r2SCAN on HSE06 geometries predicts that the C_Al–Ge_Al pair in α-Al2O3 (charge -1, spin 1/2, about C3 symmetry, nucleus: O with 4 Al at 1.89 to 2.00 Å, 2.67 Å from the atom with the most spin, mean of 3 alike) (remark: this charge is never the stable one) has a ¹⁷O quadrupole coupling constant of 2.03 MHz and a net unpaired spin inside the atomic Voronoi polyhedron of 0.051 electrons.
r2SCAN on HSE06 geometries gives Pd on Zr's site in monoclinic ZrO2 (space group P21/c) (charge +1, spin 1/2, about C1 symmetry, nucleus: O with 3 Zr at 2.03 to 2.18 Å, 2.99 Å from the atom with the most spin) (remark: a lower, rearranged state exists) a ¹⁷O quadrupole coupling constant of -1.14 MHz and a net unpaired spin inside the atomic Voronoi polyhedron of 0.032 electrons.
HSE06 predicts that the Sc_Hf–H_i pair in polar orthorhombic HfO2 (space group Pca21, orthorhombic) (charge -1, spin 1/2, about C1 symmetry, nucleus: O with 4 Hf at 2.11 to 2.27 Å, 2.7 Å from the atom with the most spin) (remark: this charge is never the stable one; the electron may be partly the host's own; the sign means little, as η is near 1) has a ¹⁷O quadrupole coupling constant of -1.14 MHz and an asymmetry parameter of the electric-field-gradient (EFG) tensor of 0.93.
r2SCAN on HSE06 geometries gives F on O's site next to N on O's site in HfSiO4 (space group I41/amd) (charge -1, spin 1/2, about Cs symmetry, nucleus: O with 1 Si at 1.66 Å and 2 Hf at 2.14 Å, 2.7 Å from the atom with the most spin) (remark: this charge is never the stable one) a ¹⁷O quadrupole coupling constant of -2.45 MHz and a net unpaired spin inside the atomic Voronoi polyhedron of 0.084 electrons.